First-principles data

[PBEsol on rescaled r²SCAN geometries] tetragonal titanium trialuminide in I4/mmm, #139, freestanding NW (wire axis ∥ [001], D = 1.06 nm), D0_22, 48-atom repeat unit (Al36Ti12) (remark: partly reconstructed from the ideal cut; functionals differ widely on its moments): electronic density of states at the Fermi energy, N(E_F) = 0.575 states/(eV atom)
[PBEsol + non-self-consistent spin-orbit coupling on rescaled r²SCAN geometries] WC in P-6m2, free-standing 1.28 nm thick (0001) film, 9 atomic layers, both faces W-terminated, with 6.8 Cl atoms/nm² adsorbed in an ordered layer on the top face: DOS at E_F per conductor atom = 0.273 states/(eV atom)